First-principles data

According to DFT-r2SCAN, WSi (Cmcm, no. 63) has an E_f of -0.04 eV/atom.
According to r2SCAN, for the best-conducting or the mean polarisation, La₆FeSn₂ (Fm3̄m, no. 225) (remark: above a zero of ε1 at 0.60 eV that is too damped to count) has a lowest plasmon excitation energy (polarization-averaged or polarized along the best-conducting direction) of 9.62 eV.
According to DFT-r2SCAN, the (211) surface of MgAg₆Sn (Pmm2, no. 25) has a surface formation energy of 0.85 J/m^2.
According to Boltzmann equation in the hybrid HSE06, Sr4BiO7 (P21) (remark: without scattering by spins) has a ratio of the largest to the smallest principal lattice thermal conductivity at 300 K calculated with the HSE06 hybrid functional of 1.21, a smallest principal value of the lattice thermal conductivity tensor at 300 K (HSE06) of 1.50 W/(m K) and a direction-averaged lattice thermal conductivity κ_lat at 300 K from the HSE06 phonon BTE of 1.67 W/(m K).